Simulation summary

gaseous Al(tBu)3, name: tris(tert-butyl)aluminium by ωB97X-D3(BJ) => distance from the aluminum centre to a ligand carbon atom 1.990 Å, bond angle ∠(C–Al–C) 120 degrees
the transition state of the gas-phase ligand exchange Ir(C2H4)2Cp + AlH3 → IrH(C2H4)2 + AlH2Cp, singlet path, step 1 of 2 by ωB97X-D3(BJ) => separation of the aluminum and carbon atoms between which the reaction forms a bond 2.35 Å, Mayer bond index of the Al-C bond that the reaction creates 0.40